At the HSE06 ΔSCF on r2SCAN+rVV10 geometries level, a Si atom (in C3H9Si; bonded to 3 C, and to Si of the surface) of the adsorbed product of the step Si-H* + SiMe3(NMe2) → Si-SiMe3* + HNMe2 on Si(110), with one H on each top Si atom (coverage 0.80 per nm²) (remark: its lab check passed, but had no case like this; the product may have lower forms) shows a core-level Si 2p3/2 binding energy (from the vacuum level of the adsorbate-free surface, calibrated to one measured line) of 104.58 eV and a core-level Si 2p3/2 binding-energy shift (relative to the substrate's own line) of 0.62 eV.
At the HSE06 ΔSCF on r2SCAN+rVV10 geometries level, a Si atom (in C2H8NSi; bonded to 2 H and N, and to O of the surface) of the adsorbed product of the step O-SiH(NMe2)2* → O-SiH2(NMe2)* + MeN=CH2 (earlier: SiH(NMe2)3 binds at O-H and loses NMe2 as HNMe2) on amorphous SiO2 with 4.1 OH per nm² (coverage 0.69 per nm²) (remark: its lab check passed, but had no case like this; one small patch, and a learned potential made the glass; the surface is metastable, as it has a lower form; the product may have lower forms) shows a core-level Si 2p3/2 binding energy (from the vacuum level of the adsorbate-free surface, calibrated to one measured line) of 107.66 eV and a core-level Si 2p3/2 binding-energy shift (relative to the substrate's own line) of -1.25 eV.